| compound | space group | case | theory | result |
|---|---|---|---|---|
| trigonal Li3CeBi2 | P-3m1 | (10-10) face, 12.1 Å film | DFT (PBEsol) | magnetic moment per atom 0.17 μB per atom |
| rhombohedral Pt2NiSi4 | R-3m | (11-20) face, 5.7 Å film | hybrid DFT (HSE06) | E_vac − E_F 4.95 eV |
| rhombohedral SrCaNiZn | R3m | neutral zinc vacancy, 28-atom cell | DFT (PBEsol) | density of electronic states g(E) within roughly 0.4 eV on either side of the Fermi level 0.670 states/eV per atom |
| triclinic RhAgP2O8 | P-1 | - | DFT (r2SCAN) | maximum site-projected spin moment 0.456 μB |
| monoclinic Y5S6 | C2/m | neutral hydrogen in an interstitial position, 33-atom cell, S-rich | DFT (r2SCAN) | E_f 0.26 eV |
| Cs2ZrCl6 | Fm-3m | (110) surface, 14.6 Å film | HSEsol | E_vac − E_CBM 3.16 eV |
| Au7CuAl2 | I4/mmm | (100) surface, 8.3 Å film | DFT (PBEsol) | E_vac − E_F 4.84 eV |
| Mo3Ru5 | P-6m2 | (11-20) surface, 6.8 Å film | hybrid DFT (HSE06) | calculated band gap 0.00 eV |
| CaLa2Zn3 | P4/mmm | - | TM | density of electronic states g(E) within roughly 0.4 eV on either side of the Fermi level 0.839 states/eV per atom |
| Sc2PAs | P4/mmm | Sn substituting for As, 1 in 8 | r2SCAN+rVV10 | energy of substitution 3.00 eV |
| monoclinic In5NP2As2 | Cm | (0 1 0) face, 6.1 Å film | HISS | E_vac − E_VBM 5.77 eV |
| tetragonal BaPt2Zn2 | I4/mmm | (1 0 0) face, 10.8 Å film | DFT (r2SCAN) | surface energy σ 0.95 J/m^2 |